Computed values

cubic Mn<sub>8</sub>Co<sub>13</sub>Sb<sub>8</sub>(110) (F-43m, #216) | r2SCAN meta-GGA | surface energy: 1.43 J/m²
monoclinic Sr<sub>3</sub>TeS<sub>2</sub>(30-1) (C2/m, #12) | r2SCAN+rVV10 | surface energy: 0.48 J/m²
InBrF2 (Imma) | G0W0@r2SCAN | theoretical band gap by G0W0: 3.10 eV
monoclinic CaLaCuGaO<sub>5</sub> (Cm, #8) | r2SCAN meta-GGA | magnetic moment: 0.00 μB per atom
MnIn14GeTe8Se16 (Cm) | r2SCAN+rVV10 | volume: 33.2 Å³ per atom
tetragonal ZnAl<sub>2</sub>SiN<sub>4</sub> (I-42m, #121) | r2SCAN meta-GGA | bulk modulus: 214 GPa
chalcopyrite ZnSiP<sub>2</sub>, neutral Zn vacancy | r2SCAN meta-GGA | change of the net moment by a vacancy: 1.76 μB
Li2Ca9BiNi4Si8O32 (P1) | r2SCAN meta-GGA | density: 3.69 g/cm³ | cohesive energy: 5.84 eV/atom